compound & space group & system & method & result & expt. \\
\hline
BAlAs2 & Pmm2 & +3% biaxial strain in the (001) plane & DFT-HSE06 & lattice parameter a 3.770 Å; unit-cell parameter b 11.70 Å; cell parameter along the c axis 5.042 Å; ρ 4.204 g/cm³; average nearest-neighbor distance 2.210 Å; minimum first-shell distance around As 2.104 Å & - \\
Fe$_{2}$Co$_{3}$Ge & #164 & - & DFT-r2SCAN & lattice parameter a 4.029 Å; cell parameter along the c axis 4.953 Å; ρ 8.613 g/cm³; average nearest-neighbor distance 2.461 Å; minimum first-shell distance around Fe 2.455 Å; longest center-to-vertex distance in the Fe coordination polyhedron 2.864 Å & - \\
MoSn2 & I4/mcm & - & DFT-r2SCAN & lattice parameter a 6.787 Å; cell parameter along the c axis 5.412 Å; ρ 8.882 g/cm³; average nearest-neighbor distance 2.838 Å & - \\
n = 2 Ruddlesden–Popper Sr$_{3}$Ti$_{2}$O$_{7}$ & - & - & DFT-r2SCAN & lattice parameter a 3.902 Å; cell parameter along the c axis 20.34 Å; ρ 5.045 g/cm³; average nearest-neighbor distance 2.111 Å; minimum first-shell distance around O 1.951 Å; longest center-to-vertex distance in the O coordination polyhedron 1.985 Å & a = 3.899, c = 20.308 Å (Ruddlesden-Popper n=2) \\
Li$_{2}$GaBS$_{4}$ & #82 & - & DFT-r2SCAN & lattice parameter a 5.475 Å; cell parameter along the c axis 9.297 Å; ρ 2.654 g/cm³; average nearest-neighbor distance 2.107 Å & - \\
CuAlSnSe$_{4}$ & #82 & +1% biaxial strain in the (001) plane & DFT-HSE06 & lattice parameter a 5.717 Å; cell parameter along the c axis 11.00 Å; ρ 4.850 g/cm³; average nearest-neighbor distance 2.438 Å; minimum first-shell distance around Al 2.409 Å; longest center-to-vertex distance in the Al coordination polyhedron 2.409 Å & - \\
Li$_{3}$SbS$_{4}$ & #121 & - & DFT-r2SCAN & lattice parameter a 5.654 Å; cell parameter along the c axis 10.91 Å; ρ 2.579 g/cm³; average nearest-neighbor distance 2.385 Å & - \\
InGa$_{2}$BP$_{4}$ & #160 & - & DFT-r2SCAN & lattice parameter a 3.781 Å; cell parameter along the c axis 37.61 Å; ρ 4.161 g/cm³; average nearest-neighbor distance 2.243 Å & - \\
ordered TiPtNiIn$_{0.5}$Al$_{0.5}$ & #115 & +0.5% uniaxial strain along [001] & DFT-r2SCAN & lattice parameter a 4.234 Å; cell parameter along the c axis 6.546 Å; ρ 10.54 g/cm³; average nearest-neighbor distance 2.623 Å; minimum first-shell distance around Al 2.569 Å; longest center-to-vertex distance in the Al coordination polyhedron 2.594 Å & - \\
chalcopyrite CdSiAs$_{2}$ & - & - & DFT-HSE06 & lattice parameter a 5.918 Å; cell parameter along the c axis 10.96 Å; ρ 5.024 g/cm³; average nearest-neighbor distance 2.437 Å; minimum first-shell distance around Cd 2.651 Å; longest center-to-vertex distance in the Cd coordination polyhedron 2.651 Å & a = 5.884, c = 10.882 Å (chalcopyrite, 298 K), density 5.12 g/cm³ (chalcopyrite, from lattice constants) \\
Nb$_{3}$Mo$_{3}$N$_{4}$ & #99 & - & DFT-PBEsol & lattice parameter a 3.024 Å; cell parameter along the c axis 12.47 Å; ρ 9.064 g/cm³; average nearest-neighbor distance 2.148 Å & - \\
Na$_{2}$MgSnSe$_{4}$ & #82 & - & DFT-r2SCAN & lattice parameter a 6.801 Å; cell parameter along the c axis 10.18 Å; ρ 3.560 g/cm³; average nearest-neighbor distance 2.634 Å; minimum first-shell distance around Sn 2.536 Å; longest center-to-vertex distance in the Sn coordination polyhedron 2.536 Å & - \\
Al$_{3}$AsSb$_{2}$ & #156 & -1.6% biaxial strain in the (0001) plane & DFT-r2SCAN & lattice parameter a 4.187 Å; cell parameter along the c axis 10.52 Å; ρ 4.153 g/cm³; average nearest-neighbor distance 2.549 Å; minimum first-shell distance around Sb 2.612 Å; longest center-to-vertex distance in the Sb coordination polyhedron 2.668 Å & - \\
Ti$_{4}$NiZn & #123 & - & DFT-r2SCAN & lattice parameter a 2.981 Å; cell parameter along the c axis 10.30 Å; ρ 5.723 g/cm³; average nearest-neighbor distance 2.681 Å & - \\
ordered Sc$_{0.5}$In$_{0.25}$Al$_{0.25}$N & #166 & - & DFT-PBEsol & lattice parameter a 3.142 Å; cell parameter along the c axis 30.33 Å; ρ 5.528 g/cm³; average nearest-neighbor distance 2.187 Å; minimum first-shell distance around Al 2.134 Å; longest center-to-vertex distance in the Al coordination polyhedron 2.134 Å & - \\
ordered Mg$_{0.4}$Cd$_{0.6}$S$_{0.2}$Se$_{0.8}$ & #160 & - & DFT-r2SCAN & lattice parameter a 4.244 Å; cell parameter along the c axis 52.07 Å; ρ 4.501 g/cm³; average nearest-neighbor distance 2.582 Å; minimum first-shell distance around Mg 2.535 Å; longest center-to-vertex distance in the Mg coordination polyhedron 2.579 Å & - \\